First-principles data

MACE-MPA-0 (machine-learned potential) run on Ge7Si (Cm), +2.25% shear strain between [100] and [010] finished: energy relative to the unstrained cell = 1.263 meV/atom, shear stress = 0.783 GPa
PBEsol run on WH (P63/mmc) finished: lowest optical phonon at the zone centre (negative if imaginary) = 144.5 cm⁻¹
HSE06 run on Heusler InNi2Zr (Fm-3m) finished: density of states within about 0.2 eV of the Fermi level = 0.584 states/eV per atom, mean Fermi velocity = 4.400 10⁵ m/s
MACE-MPA-0+D3(BJ) (machine-learned potential) run on Ga3InAs4 (Pm) finished: energy of formation = -0.26 eV/atom
WC run on Sc2SbSe (R-3m) finished: density of states within about 0.2 eV of the Fermi level = 0.482 states/eV per atom, mean Fermi velocity = 4.836 10⁵ m/s
PBEsol+D3 run on In2Sb2Te5Se (Pm) (remark: doubtful: it includes the strain energy of another functional's geometry) finished: energy of mixing from InSbTe3 and InSbSe3 in the R3m structure = 0.265 meV/atom
PBEsol run on hcp Ni (P63/mmc), +3% shear strain between [1-100] and [11-20] finished: lowest optical phonon at the zone centre (negative if imaginary) = 139.1 cm⁻¹
PBEsol run on Co2Nb (Immm) finished: net moment = 0.51 μB/atom
OFR2 run on Cs2IrClBr5 (I4mm) finished: density of states within about 0.2 eV of the Fermi level = 0.796 states/eV per atom, spin polarisation near the Fermi level = -69.35 %, largest spin moment on one atom = 0.567 μB
r2SCAN run on AlAs (aluminium arsenide) (P4_2/mnm), -3.6% uniaxial deformation along [110] finished: energy relative to the unstrained cell = 7.315 meV/atom, uniaxial stress, positive in tension = -2.639 GPa
HSE06 run on Nb6AlBi (Pm-3) finished: calculated band gap = 0.00 eV
revTPSS run on SnLa2CaN (P4/mmm) finished: calculated band gap = 0.00 eV
PBEsol run on GaMo2 (I4/mmm) finished: elastic Debye temperature = 421.8 K
HSE12 run on Cd4Se3Te (Cmmm) finished: calculated band gap = 0.00 eV
PET-OMat-S (machine-learned potential) run on Sn2SeS (I4_1/amd) finished: lowest optical phonon at the zone centre (negative if imaginary) = -67.19 cm⁻¹
r2SCAN run on IrCoGe2 (Pmn2_1), -2% uniaxial deformation along [010] finished: lowest optical phonon at the zone centre (negative if imaginary) = 73.27 cm⁻¹